Formula, Symmetry, System, Functional, Result
cotunnite (PbCl2), -, electron transport, HSE06 + SOC, Seebeck coefficient at 600 K (doping 1e+18 per cm³) -769 μV/K; Seebeck coefficient at 600 K (doping 1e+19 per cm³) -570 μV/K; Seebeck coefficient at 600 K (doping 1e+20 per cm³) -373 μV/K; Seebeck coefficient at 600 K (doping 1e+21 per cm³) -180 μV/K
orthorhombic Cs2Ag2ZrTe4, "C222, No. 21", -, r2SCAN and r2SCAN+rVV10, refractive indices for light polarised (along a) 2.446; refractive indices for light polarised (along b) 2.286; refractive indices for light polarised (along c) 2.421
tetragonal Tl2CdSnTe4, "I-42m, No. 121", -, r2SCAN+rVV10, nearest neighbours (Sn–Te) 2.78 Å; nearest neighbours (Cd–Te) 2.87 Å; nearest neighbours (Tl–Te) 3.57 Å
trigonal ordered Mg0.8Cd0.2Te, "P3m1, No. 156", -, r2SCAN+rVV10, mean phonon frequency (Mg) 227 cm-1; mean phonon frequency (Cd) 96 cm-1; mean phonon frequency (Te) 95 cm-1